First-principles data

At the DFT (r2SCAN) level, AgTlTe in Pnma, No. 62 (+1.6% biaxial strain in the (001) plane) (remark: without LO-TO splitting) shows a maximum zone-center phonon frequency (no LO-TO splitting) of 127 cm-1.

At the DFT (r2SCAN) level, BaSrZnGa in R3m, No. 160 shows a calculated density of 4.008 g/cm³, a ⟨d_NN⟩ of 2.988 Å, a lattice parameter a of 4.465 Å, a c of 25.92 Å and a ⟨d_NN⟩ (Ga site, 3-fold coordination) of 2.578 Å.

At the SevenNet-l3i5 (machine-learned potential) level, LiBSiS4 in I-4, No. 82 shows a volume of 18.6 A^3/atom.

At the vdW-DF2 level, B20 CoSi in P213, No. 198 (+1.5% uniaxial strain along [111]) shows a strain energy E_s of 1.836 meV/atom and an axial stress under uniaxial loading (tensile positive) of 3.402 GPa.

According to HSE12, Rb2PdHg2Cl8 in C2/m has a calculated lowest direct bandgap of 3.921 eV.

According to DFT (PBEsol), ScTaB4 in Immm, No. 71 has a volume of 9.2 A^3/atom.

According to PBEsol+DMFT, SrTiO3 in P21/m has a largest screened d-shell local moment in the paramagnetic phase of 0.027 Bohr magnetons and a max. instantaneous d moment of 1.198 Bohr magnetons.

According to DFT (PBEsol), Cu4Si2S4TeSe in Cm, No. 8 (remark: doubtful) has a mean high-frequency relative permittivity of 10.54 and a long-wavelength index of refraction (isotropic average) of 3.246.

According to r2SCAN+D3(BJ), SrMgC2O6 in R-3 (-1% biaxial strain in the (0001) plane) has an ε_s of 8.7.

At the DFT (LDA) level, Mg2AgGaTe4 in I-42m (+3% uniaxial strain along [001]) shows a volume of 30.9 A^3/atom.

According to SevenNet-l3i5 (machine-learned potential), WGe2 in I4/mmm, No. 139 (+2% biaxial strain in the (001) plane, other dimensions held) (remark: without LO-TO splitting) has a maximum zone-center phonon frequency (no LO-TO splitting) of 248 cm-1.

At the hybrid DFT (HSE06) level, Hf4RhZn in P4/mmm (+2% biaxial strain in the (001) plane) (remark: without LO-TO splitting) shows a maximum zone-center phonon frequency (no LO-TO splitting) of 174 cm-1.

At the DFT (r2SCAN) level, YAgSSe in R-3m, No. 166 shows a lowest zone-center optical phonon frequency (negative if imaginary) of 50.53 cm-1, a mean high-frequency relative permittivity of 7.375, a long-wavelength index of refraction (isotropic average) of 2.716 and a signed birefringence (n_ε − n_ω) of 0.037.

At the r2SCAN+rVV10 level, HfAuNiCu in Pmmm, No. 47 shows a volume of 14.9 A^3/atom.

At the vdW-DF-cx level, rutile VO2 shows a lowest zone-center optical phonon frequency (negative if imaginary) of -188.1 cm-1.

Experiment gives AgAlO2 (β, cristobalite type) a band gap of 2.83 eV. According to DD-r2SCANH, 2H delafossite AgAlO2 has a calculated energy gap of 3.22 eV.

According to MS-PBEl, TaSiC2 in P63mc, No. 186 has a volume of 12.3 A^3/atom.

According to DFT (PBEsol), LaPdZnGe2 in I-4m2, No. 119 has a bulk modulus B of 105 GPa.

At the DFT (PBEsol) level, Sc3AlN4 in Cmmm, No. 65 (-0.5% biaxial strain in the (001) plane) (remark: doubtful: the gap is so narrow that the bands may be crossed or inverted) shows a calculated lowest direct bandgap of 0.136 eV.

At the DFT (PBEsol) level, NaCuS in P63/mmc shows a formation energy from the elements of -0.67 eV/atom.

At the AM05 level, CaAu2In in P4/mmm, No. 123 shows an average DOS within approximately ±0.2 eV of the Fermi level of 0.369 states/eV per atom and an average v_F of 8.866 10⁵ m/s.

At the WC level, Ti2N2O in I4/mmm, No. 139 shows a calculated lowest direct bandgap of 0.941 eV.

At the MACE-MPA-0 (machine-learned potential) level, AgCaAsO4 in I-4, No. 82 shows an elastic tensor component C44 of 12.54 GPa and an isotropic Poisson ratio (VRH) of 0.351.

According to PET-OMAD-S+D3(BJ) (machine-learned potential), Rb2NaInI4 in P2/m (+0.75% biaxial strain in the (100) plane) has a strain energy E_s of 0.257 meV/atom and a mean in-plane stress σ_∥ (positive = tensile) of 0.133 GPa.

At the WC level, trigonal BaSi2 (-1.2% uniaxial strain along [0001]) shows an average DOS within approximately ±0.2 eV of the Fermi level of 0.387 states/eV per atom, an average v_F of 5.819 10⁵ m/s, a strain energy E_s of 0.603 meV/atom and an axial stress under uniaxial loading (tensile positive) of -0.727 GPa.

According to PET-MAD-S 1.6 (machine-learned potential), MgAsPN4 in Cc has a volume of 12.5 A^3/atom.

According to r2SCANh, AlB4N3P2 in R3m, No. 160 has a calculated energy gap of 1.27 eV.

According to hybrid DFT (HSE06), wurtz-stannite Cu2CdSiSe4 (+3% uniaxial strain along [010], other dimensions held) has a calculated lowest direct bandgap of 1.512 eV, a strain energy E_s of 5.512 meV/atom and an axial stress under uniaxial loading (tensile positive) of 2.522 GPa.

According to MACE-MPA-0 (machine-learned potential), InB3SbAs3 in Pm, No. 6 has a bulk modulus B of 83 GPa.

According to hybrid DFT (HSE06), Ta5VC3 in P3m1, No. 156 has a calculated energy gap of 0.00 eV.

At the OFR2 level, Hf2TaN in Cmmm, No. 65 (remark: doubtful) shows an average v_F of 4.242 10⁵ m/s.

According to PET-OMat-S+D3(BJ) (machine-learned potential), ZnPbP2 in I-42d, No. 122 has a lowest zone-center optical phonon frequency (negative if imaginary) of 56.15 cm-1.